First-principles data

Formula	Symmetry	Method	Remark	Formation enthalpy [eV/atom]	lab value
cubic MgO (magnesium oxide)	Fm-3m	MACE-MPA-0 (machine-learned potential)	-	-2.8	formation enthalpy -601.7 kJ/mol (NaCl type, 298 K)
rhombohedral SrCaBr$_4$	R-3m	MACE-MPA-0 (machine-learned potential)	-	-2.2	-
cubic Li$_4$Zn$_4$AsP$_3$	P-43m	DFT-PBE	-	-0.6	-
trigonal TiSnS$_2$Se$_2$	P3m1	DFT (LDA)	-	-0.9	-
spinel zinc indium sulfide	-	DFT-PBEsol	-	-0.7	-
monoclinic TiTaGe$_2$Si$_2$	C2	rev-vdW-DF2	doubtful: it includes the strain energy of another functional's geometry	-0.3	-
tetragonal PbCaZrTiO$_6$	I-4	SevenNet-l3i5+D3(BJ) (machine-learned potential)	-	-2.8	-
trigonal LaAl$_2$Ge$_2$	P-3m1	DFT-PBEsol	-	-0.5	-
tetragonal Mn$_6$Fe$_6$Ga$_2$AsP	I-42m	DFT-PBE	doubtful: it includes the strain energy of another functional's geometry	-0.1	-
monoclinic Si$_3$GeO$_8$	C2	DFT-PBE	-	-2.5	-
LaBN2	P-1	DFT-PBEsol	-	-1.5	-
orthorhombic Ta$_3$TiSi$_4$	Fmmm	PW91	-	-0.3	-
NbWSSe3	P3m1	optB88-vdW	-	-0.8	-
rhombohedral Pb$_4$SnTe$_5$	R-3m	PET-OMat-S (machine-learned potential)	-	-0.4	-
monoclinic In$_2$GaAlS$_6$	Cm	DFT (LDA)	doubtful: it includes the strain energy of another functional's geometry	-0.8	-
monoclinic Bi$_2$As$_2$Se$_3$Te$_3$	Pm	r2SCAN+rVV10	doubtful: it includes the strain energy of another functional's geometry	-0.1	-
Sb2Te3	Pnma	r2SCAN+rVV10	-	-0.1	Sb2Te3 (rhombohedral, R-3m): formation enthalpy -56.5 kJ/mol (298 K)
SiO2	Pna21	DFT-r2SCAN	doubtful: it includes the strain energy of another functional's geometry	-3.0	SiO2 (cristobalite): formation enthalpy -909.5 kJ/mol, or -3.142 eV/atom (298 K)
rhombohedral BiTiO$_3$	R-3c	DFT-PBE	-	-2.1	-
triclinic Cd$_8$Zn$_4$SeS$_7$Te$_4$	P1	DFT-PBEsol	-	-0.5	-
orthorhombic Pt$_2$GeSi	Pmma	DFT-PBE	-	-0.5	-
AlIn2P2As	Cm	MACE-MPA-0 (machine-learned potential)	-	-0.3	-
geikielite (magnesium titanate)	-	DFT-r2SCAN	doubtful: it includes the strain energy of another functional's geometry	-3.2	formation enthalpy -1572.6 kJ/mol (298.15 K, solution calorimetry)
FeCrSi2	P21	DFT-PBE	doubtful: it includes the strain energy of another functional's geometry	-0.3	-